V4Ru5Zn [No. 123] by DFT (r2SCAN) => V/N 13 Å3/atom
SrCo2In5 [No. 71] by DFT (r2SCAN) => V/N 23 Å3/atom